At the r2SCAN+rVV10 level, ZnSeF6 (P-1) shows a calculated E_gap of 4.49 eV. At the r2SCAN level, intermetallic TiNb (P-3c1) shows a calculated E_gap of 0.00 eV. At the HSE06 level, lithium aluminum hydride (Pnma) shows a calculated E_gap of 4.66 eV. At the HSE06 level, Li6ZnV3O3H6F23 (R3) shows a calculated E_gap of 5.53 eV. According to DD-RSH-CAM with spin-orbit coupling, lithium lutetium oxide (LiLuO2) (I41/amd) has a calculated E_gap of 7.47 eV. At the HSE06 level, barium tantalum technetium oxide (Ba3Ta4TcO15) (P4/mbm) shows a calculated E_gap of 1.18 eV. According to G0W0 with spin-orbit coupling, lithium strontium lanthanum arsenide (LiSrLaAs2) (P63mc) has a calculated E_gap of 1.22 eV. At the r2SCAN+rVV10 level, Tm2GeTe4 (P2/c) (remark: 4f levels left out) shows a calculated E_gap of 0.79 eV. At the HSE06 level, TlInSiF6 (Cmme) shows a calculated E_gap of 3.00 eV. According to HSE06, BaHg2(AsO4)2 (P21/c) has a calculated E_gap of 3.21 eV. At the r2SCAN level, strontium lanthanum silicide (Sr2LaSi) (P4/nmm) shows a calculated E_gap of 0.00 eV. According to r2SCAN+U+rVV10, Fe3(PO4)(OH)6·3H2O (R3m) has a calculated E_gap of 2.32 eV. According to r2SCAN+U, ZrV2O6 (Pbca) has a calculated E_gap of 0.76 eV. At the r2SCAN level, intermetallic Sc2Re (Pm) shows a calculated E_gap of 0.00 eV. According to r2SCAN, intermetallic Ti2MnIr (P4/mmm) has a calculated E_gap of 0.00 eV. At the r2SCAN level, Cu5NbO4 (P-1) shows a calculated E_gap of 0.00 eV. At the r2SCAN level, chromium iron germanide (CrFeGe) (Pnma) (ISPIN = 1) shows a calculated E_gap of 0.00 eV. At the r2SCAN+U level, manganese tungsten oxide (Mn2WO5) (P21/c) shows a calculated E_gap of 2.29 eV. According to r2SCAN, SrLaMo (Pbcm) has a calculated E_gap of 0.00 eV. At the r2SCAN+rVV10 level, AgCu2SbO4 (Cc) (ISPIN = 1) shows a calculated E_gap of 0.00 eV. According to r2SCAN, strontium cobalt manganese nitride (SrCoMnN2) (R3) has a calculated E_gap of 0.00 eV. According to r2SCAN+rVV10, SbAsSe4 (P21/c) has a calculated E_gap of 0.85 eV. At the DD-r2SCANH level, cubic aluminum fluoride shows a calculated E_gap of 14.72 eV. In experiments on AlF3 (R-3c), the band gap is 11.0 eV (approximate value). According to r2SCAN, Ca2Mg3CdNiS7 (R-3m) has a calculated E_gap of 1.55 eV. According to r2SCAN+U, copper iron oxide (Cu5FeO4) (P-1) has a calculated E_gap of 1.00 eV. At the r2SCAN0 level, potassium metaphosphate (Pbcm) (ISPIN = 1) shows a calculated E_gap of 8.67 eV. According to r2SCAN, CaMg2Be6Al3N9 (P63) has a calculated E_gap of 3.87 eV. According to DD-r2SCANH, calcite-type aluminum orthoborate has a calculated E_gap of 10.12 eV. According to r2SCAN, intermetallic Fe3Co (P4/mmm) has a calculated E_gap of 0.00 eV. At the r2SCAN+rVV10 level, GeSe3 (P43) shows a calculated E_gap of 2.00 eV. In experiments on GeSe3 (amorphous), the optical gap is 2.09 eV (film, PECVD, as-deposited, contains hydrogen, Tauc plot). At the HSE06 level, silver copper fluoride (Ag2CuF6) (P2/m) shows a calculated E_gap of 1.93 eV. According to r2SCANh, ordered Mg0.5Zn0.5S (P41212) has a calculated E_gap of 4.09 eV.